Calculated properties

Within r2SCAN+U, RbFeRh2O6 (rubidium iron rhodium oxide) (R-3, no. 148) (remark: the magnetic order is undecided) is found to have a highest magnetic moment on any atom of 3.88 μB, a saturation magnetization of 0.22 T, a magnitude of the spin polarisation P at the Fermi energy of 100 % and an energy by which FM order is favored over the best competing order of -10 meV per magnetic atom. Within r2SCAN+rVV10, TlSbO3 (P-31c, no. 163) is found to have a magnetization M of 0.00 μ_B/atom. FeCmO3 (R3c) was studied in r2SCAN+U, where its volumetric mass density equals 9.83 g cm⁻³ and its energy relative to competing phases equals 30 meV/atom. Within HSE06 hybrid DFT, BaNaBO3 (C2/m, no. 12) is found to have a calculated band gap of 5.53 eV. Within PBEsol+DMFT at 600 K with U = 4.4 eV and a fixed double counting, paramagnetic, AlInMnCrTi4 (R3m, no. 160) (u: 4.4, double counting: fixed, bands: pbesol, kelvin: 600) is found to have a paramagnetic DMFT band gap of 0.0 eV, a maximum persistent local magnetic moment along one axis in the paramagnetic state (DMFT) of 2.30 μB and a largest DMFT instantaneous local moment m_inst along the spin quantisation axis of 3.05 μB. Within derived from the RPA on the spins' coupling (on r2SCAN+U's orbitals), CoMnO3 (R-3) is found to have an absolute RPA energy difference between the ferromagnetic state and the lowest-energy competing magnetic order of 84 meV per magnetic atom. Within r2SCAN+U, Ti2O3 (titanium oxide) (I41/amd, no. 141) is found to have a highest magnetic moment on any atom of 0.57 μB, a saturation magnetization of 0.00 T and a magnitude of the spin polarisation P at the Fermi energy of 0.00 %. Within r2SCAN+rVV10, TlBaF5 (thallium barium fluoride) (Pnma, no. 62) is found to have a volumetric mass density of 7.14 g cm⁻³, an energy relative to competing phases of 25 meV/atom and an E_coh of 4.32 eV per atom. Within r2SCAN meta-GGA, Cs2Sn2Se3 (cesium tin selenide) (P213, no. 198) is found to have a V/N of 39.9 Å3/atom. Within r2SCAN meta-GGA, Sc2TiN3 (I4/mmm) is found to have a magnetization M of 0.00 μ_B/atom. Within r2SCAN meta-GGA, Ra2Ba4Au3Sb3 (radium barium gold antimonide) (P-3m1, no. 164) is found to have an electronic dielectric permittivity εel (r2SCAN meta-GGA) of 14.78. FrDy2AlO5 (francium dysprosium aluminum oxide) (P2, no. 3) was studied in r2SCAN meta-GGA, where its E_form equals -3.29 eV per atom. Within r2SCAN meta-GGA, CaMnTiN3 (calcium manganese titanium nitride) (Cmcm, no. 63) is found to have a V/N of 12.4 Å3/atom. Within r2SCAN meta-GGA, HfTi2O (hafnium titanium oxide) (Cmmm, no. 65) is found to have a volumetric mass density of 8.31 g cm⁻³, an energy relative to competing phases of -45 meV/atom, an E_coh of 6.20 eV per atom and a density of states at the Fermi level of 0.48 per eV per atom. Within r2SCAN meta-GGA, MoSiO5 (P4/n) is found to have a magnetization M of 0.00 μ_B/atom. The (010) face of Tl2Se2O7 (P1, no. 1) was studied in r2SCAN meta-GGA, where its surface energy per unit area equals 0.14 J m⁻². Within r2SCAN meta-GGA, Sr2YBiSe5 (strontium yttrium bismuth selenide) (P-1, no. 2) is found to have an E_form of -1.77 eV per atom. Within r2SCAN meta-GGA, Sc2WB6 (scandium tungsten boride) (R-3m, no. 166) is found to have a G of 252 GPa and a Young's modulus of 566 GPa. NiCo2FeSr2P4 (P-4m2, no. 115) (double counting: fixed, bands: pbesol, kelvin: 600) was studied in PBEsol+DMFT at 600 K with a fixed double counting, paramagnetic, where its paramagnetic DMFT band gap equals 0.0 eV, its mass enhancement m*/m from DFT+DMFT equals 1.59, its DMFT-calculated electronic heat capacity coefficient per f.u. equals 48.4 mJ/(mol K²), its maximum persistent local magnetic moment along one axis in the paramagnetic state (DMFT) equals 0.83 μB and its largest DMFT instantaneous local moment m_inst along the spin quantisation axis equals 1.89 μB. SbS2F6 (P-1, no. 2) was studied in r2SCAN+rVV10, where its calculated band gap equals 2.56 eV. Experiment gives TiO2 (phase not stated) a formation enthalpy of -944.7 kJ/mol (298 K). TiO2 (titanium oxide) (P21/c, no. 14) was studied in r2SCAN meta-GGA, where its E_form equals -3.31 eV per atom. The (310) face of antiperovskite PtFe3N was studied in r2SCAN meta-GGA, where its surface energy per unit area equals 1.91 J m⁻². SrRu2As2 (strontium ruthenium arsenide) (I4/mmm, no. 139) was studied in r2SCAN meta-GGA, where its bulk modulus B0 equals 84 GPa. intermetallic Co3Cu5 (P4/nmm, no. 129) was studied in r2SCAN meta-GGA (remark: the magnetic order is undecided), where its magnetization M equals 0.69 μ_B/atom.